DFT results

HgCd3Te4 in P-43m | r²SCAN+rVV10 | surface tellurium vacancy formation energy: 1.22 eV
trigonal Sb4SiTe7 in P-3m1, No. 164 | r²SCAN+D4 | surface tellurium vacancy formation energy: 0.52 eV